DFT results

crystal; symmetry; case; functional; remark; result
clean W(110) surface; -; "reaction Mo(MeCp)(CO)2(NO) → O* + C8H7MoNO2* (Mo(MeCp)(CO)2(NO) = dicarbonyl(methylcyclopentadienyl)(nitrosyl)molybdenum) at a full inhibitor layer of acetic acid (bound by AcOH → C2H3O2* + ½ H2; 7.4 per nm²), less one molecule per cell,, A = 1.48 nm² per cell"; optB88-vdW//r2SCAN+rVV10; "not checked against measurements; a product has no bond to the surface, and might desorb; its electronic state is in doubt"; final-state energy with products adsorbed, relative to reactants at infinite separation -1.46 eV
the reaction SiFCH3* → SiCH3* + F* on Si-terminated PtSi(011) (axes b < a < c); -; -; rev-vdW-DF2; not checked against measurements; ΔE of reaction with adsorbates at infinite separation -0.48 eV
OH-terminated amorphous SiO2 (4.1 OH nm⁻²); -; "reaction O-[C3H9Si]* + HfCp(NMe2)3 → O-Hf(C5H5)(NMe2)2* + [C3H9Si]NMe2 (HfCp(NMe2)3 = (cyclopentadienyl)tris(dimethylamido)hafnium) at a full inhibitor layer of (dimethylamino)trimethylsilane (bound by SiMe3(NMe2) + H* → SiC3H9* + C2H7N; 2.8 per nm²), 10 Pa gas pressure, 1.45 nm² cell"; transition-state theory on rev-vdW-DF2//r2SCAN+rVV10; "not checked against measurements; an unconfirmed saddle; one patch of a glass that a learned potential made; the slab has a lower form; with estimated vibrations"; base-10 logarithm of the unimolecular rate constant from the adsorbed state in s⁻¹ at 250 °C -17.4
an isolated pair of neutral Rb and Xe atoms; -; lowest electronic state found, relative to the separate atoms; scalar-relativistic ωB97M-V; not checked against measurements; "interaction potential at an internuclear distance of 2.2 Å 6.828 eV; interaction potential at an internuclear distance of 2.4 Å 3.744 eV; interaction potential at an internuclear distance of 2.6 Å 2.027 eV; interaction potential at an internuclear distance of 2.8 Å 1.086 eV; interaction potential at an internuclear distance of 3 Å 0.579 eV; interaction potential at an internuclear distance of 3.25 Å 0.267 eV"
near-interface Si dangling bond with two Si and one O back-bonds at SiO2 on Si-strained Si0.75Ge0.25(001); -; 0.7 Å into the Si0.75Ge0.25 from interface 2, total charge 0, reaction: Si-H + HF → Si-F + H2; hybrid DFT (HSE06); "one path at one site in one model; an end point may not be fully relaxed; the products have a lower arrangement; not checked against measurements"; FS energy vs. lone neutral passivated center and HF(g) 0.07 eV
gaseous MoBr(CO)3; -; name: bromotricarbonylmolybdenum; ωB97M-V//ωB97X-D3(BJ); -; "Mo(4d) character of the attached electron's orbital at the anion's equilibrium geometry 64 %; O(2p) character of the attached electron's orbital at the anion's equilibrium geometry 20 %; C(2p) character of the attached electron's orbital at the anion's equilibrium geometry 12 %; r.m.s. radius of the attached electron's orbital in the geometry-optimised anion 1.8 Å"
hydrogen-terminated silicon (111) with one hydrogen atom on each outermost silicon atom; -; "O atom (in OH; bonded to H, and to Si of the surface; one of 2 alike) of reacted H2O2 (split into 2 × OH (on Si)), areal coverage of 0.87 per square nanometer"; HSE06 ΔSCF on r2SCAN+rVV10 geometries; "not checked against measurements; other products may be lower"; O 1s binding energy shift relative to the O atom bonded to H and O in gas-phase H2O2 -4.33 eV
seventh transition state in the aqueous cleavage of the Si-N bond of Si(NH2)F2-NH2 (a cluster model of silicon nitride) by F⁻; -; "3 further explicit waters, etchant at 1 mol/L, associative path; at this point: Si-N breaks"; ωB97M-V/SMD//B3LYP-D4; -; "bond order (Wiberg) of the Si–N linkage to the departing fragment 0.13; partial charge on the central Si from IAO population analysis 1.93 e; leaving-nitrogen IAO charge -0.83 e"
Ti adatom on free-standing monolayer 2H-MoTe2; -; -; hybrid DFT (HSE06); "the same atoms are lower as another defect; such sites, shapes and spins missed their lab check"; "height of the Ti atom above the outermost atomic plane (q = +1) 1.91 Å; net atomic charge of Ti from Bader analysis, charge state +1 0.92 e; minimum Ti–Te distance for defect charge 0 2.70 Å; height of the Ti atom above the outermost atomic plane (q = 0) 1.65 Å; net atomic charge of Ti from Bader analysis, charge state 0 0.97 e; minimum Ti–Te distance for defect charge -1 2.69 Å"
rs-AlN with 8.33 cation% In; -; fully relaxed, single Al44In4N48 SQS; HSE06 on r2SCAN+rVV10 geometries; not checked against measurements; "valence-band-edge shift from the wurtzite phase, referenced to the anions 0.52 eV; ΔCBM vs. wurtzite, anion alignment 1.46 eV"
amorphous In-Ga-Zn oxide (In:Ga:Zn = 5:1:6); -; "In atom (neighbours O at 2.09, 2.19, 2.26 and 2.30 Å; nearest metal Zn at 2.90 Å; 1.79 Å from the defect) with the most spin in its sphere at an O vacancy holding one H (charge 0; as H on metal; the missing O was bonded to 2 In and 2 Zn; nearest metals In at 1.8 Å, In at 2.0 Å, In at 2.5 Å, Zn at 2.5 Å and Zn at 2.8 Å)"; HSE06 on r2SCAN geometries; "not checked against measurements; a learned potential made the glass; it may ionize in a larger cell; this method's Ga and In couplings were 30 to 70% too small in two measured radicals; the isotropic part lacks core polarization; this form is never the stable one in HSE06"; "isotropic ¹¹⁵In HFCC 2856 MHz; ¹¹⁵In hyperfine interaction along the principal axis of weakest coupling 2786 MHz; intermediate-magnitude principal value of the ¹¹⁵In hyperfine tensor 2792 MHz; largest-magnitude principal value of the ¹¹⁵In hyperfine tensor 2990 MHz"
beta-Ga2O3; C2/m; Nb on Ga's site, on the 4i site with 6 O neighbours at a mean 2.00 Å; r2SCAN with HSE06 band edges; "a lower state may be missing; such peaks were too low in GaN"; peak photon energy emitted if hole capture by the +1 charge state is radiative 2.08 eV
gas-phase reaction Rh(CH2CHCHCH2)Cp → RhCp + CH2CHCHCH2; -; -; optB88-vdW//PBE0-D3(BJ); not checked against measurements; reaction enthalpy at 298 K 332.8 kJ mol⁻¹
gas-phase reaction As(vinyl)Cl2 → AsCl2 + vinyl; -; -; ωB97M(2)//PBE0-D3(BJ); not checked against measurements; BDE at 298 K 301.9 kJ mol⁻¹
TiN (titanium nitride); Fm-3m; slip by 1/2[1-10] on the (111) plane; PBEsol on r2SCAN geometries; not checked against measurements; γ_us (normal and lateral relaxation) 1669 mJ/m²
Al3Sc (scandium trialuminide); Pm-3m; vacancies created by randomly removing Sc atoms, 12% of Sc sites, equivalent to 2.9 per 100 total lattice sites, no thermal vibrations, isotropic average; PBEsol + Kubo-Greenwood; not checked against measurements; "ρ_res 33.8 μΩ·cm; ρ_res/c (c = defect concentration) 12 μΩ cm per % of sites"